| crystal | case | theory | density of states N(E) averaged over approximately E_F ± 0.2 eV [states/eV per atom] |
|---|---|---|---|
| NbN (niobium nitride) | slab model of the (101̄0) surface, ~10 Å thick | GGA-PBEsol | 0.523 |